Crystal; System; Functional; Remark; Result
MgZnO2:Mo (Pmc2₁, No. 26) with Mo substituting for 3.12% of the Zn (6.6×10²⁰ cm⁻³); ordered alloy, periodic array of neutral dopants, at the undoped r2SCAN lattice, site symmetry 1, no spin-orbit coupling; LAK on r²SCAN geometries; "not checked against measurements; another form is close in energy, and other methods may prefer it"; "calculated Ē_IB,maj − E_VBM of the lowest in-gap impurity band 1.53 eV; calculated minimum energy of the lowest spin-majority impurity band in the band gap, measured from the valence band maximum 1.43 eV; calculated lowest spin-majority gap impurity band, upper edge above the VBM 1.63 eV; filling fraction of the lowest in-gap impurity band in the majority spin channel 100 %; Mo-projected weight of the lowest spin-majority gap impurity band 77 %; molybdenum-neighbour weight of the lowest majority-spin impurity band in the gap 16 %"
4H-SiC:Tl (P63mc, [Tl] = 1.3×10²¹ cm⁻³, 2.78% of C sites); dopants: neutral and periodic, site: hexagonal, neighbors: 4 Si, lattice: undoped r2SCAN, site symmetry: 3m, SOC: off; HSE06 on r²SCAN geometries; "not checked against measurements; another form is close in energy, and other methods may prefer it"; "calculated Ē_IB,maj − E_VBM of the lowest in-gap impurity band 1.07 eV; calculated minimum energy of the lowest spin-majority impurity band in the band gap, measured from the valence band maximum 0.99 eV; calculated lowest spin-majority gap impurity band, upper edge above the VBM 1.31 eV; filling fraction of the lowest in-gap impurity band in the majority spin channel 100 %; Tl-projected weight of the lowest spin-majority gap impurity band 34 %; thallium-neighbour weight of the lowest majority-spin impurity band in the gap 28 %"
heavily doped InGaZnO4 (R3m) in which 1.4×10²¹ rhenium atoms per cm³ replace 11.1% of the zinc atoms; Ga/Zn layered crystal (distinct Ga and Zn layers), neutral dopant superlattice, pristine r2SCAN lattice constants, dopant site symmetry 1, without spin-orbit coupling; LAK on r²SCAN geometries; "not checked against measurements; another form is close in energy, and other methods may prefer it"; "calculated Ē_IB,maj − E_VBM of the lowest in-gap impurity band 0.92 eV; calculated minimum energy of the lowest spin-majority impurity band in the band gap, measured from the valence band maximum 0.91 eV; calculated lowest spin-majority gap impurity band, upper edge above the VBM 0.94 eV; filling fraction of the lowest in-gap impurity band in the majority spin channel 100 %; Re-projected weight of the lowest spin-majority gap impurity band 69 %; rhenium-neighbour weight of the lowest majority-spin impurity band in the gap 17 %"
cubic BN (F-43m) with Si/(Si+N) = 3.12% (2.7×10²¹ cm⁻³); neutral impurities periodically arranged on sites of 3m symmetry, undoped crystal's r2SCAN cell dimensions, no spin-orbit interaction; DFT-r2SCAN; "not checked against measurements; another form is close in energy, and other methods may prefer it"; "calculated Ē_IB,maj − E_VBM of the lowest in-gap impurity band 1.42 eV; calculated minimum energy of the lowest spin-majority impurity band in the band gap, measured from the valence band maximum 1.15 eV; calculated lowest spin-majority gap impurity band, upper edge above the VBM 1.79 eV; filling fraction of the lowest in-gap impurity band in the majority spin channel 100 %; Si-projected weight of the lowest spin-majority gap impurity band 24 %; silicon-neighbour weight of the lowest majority-spin impurity band in the gap 31 %"
F-43m phase of BAs with O-for-As substitution at 6.25% of the As positions (doping level 2.3×10²¹ cm⁻³); non-SOC calculation, ordered array of charge-neutral dopants, local symmetry C2v, undoped lattice constants from r2SCAN; HSE06 on r²SCAN geometries; "not checked against measurements; the valence band edge is ill-defined"; "calculated Ē_IB,maj − E_VBM of the lowest in-gap impurity band 0.33 eV; calculated minimum energy of the lowest spin-majority impurity band in the band gap, measured from the valence band maximum 0.17 eV; calculated lowest spin-majority gap impurity band, upper edge above the VBM 0.49 eV; filling fraction of the lowest in-gap impurity band in the majority spin channel 100 %; O-projected weight of the lowest spin-majority gap impurity band 6 %; oxygen-neighbour weight of the lowest majority-spin impurity band in the gap 46 %"